Simulation summary

[GGA-PBEsol] CaCu2AsSb [P3m1]: mean atomic volume = 20.6 Å^3/atom
[HSE06 hybrid DFT] Ru6Cd5P [Immm], at 20 GPa: magnetization M = 0.39 μB per atom
[GGA-PBEsol] RhBO3 [R-3c]: lattice constant a = 4.640 Å, c = 14.28 Å, density ρ = 6.051 g/cm³, mean NN distance = 1.508 Å; vs measured: a = 4.615, c = 14.349 Å (calcite)
[HSE06 hybrid DFT] MgIn3 [Pm-3m]: calculated band-gap energy = 0.00 eV
[rev-vdW-DF2] FeC4O4 [Ibam]: mean atomic volume = 14.0 Å^3/atom
[HSE06 hybrid DFT] Hg5CdS3Se3 [P3m1]: calculated minimum direct band gap = 0.200 eV
[PET-MAD-S 1.6 (machine-learned potential)] Nb2V2Pt [Cm]: energy relative to the ordered P2/m structure = -21.88 meV per atom
[GGA-PBEsol] CoPt [P-3m1], -0.5% biaxial strain in the (0001) plane: mean in-plane stress σ_∥ (positive = tensile) = -2.681 GPa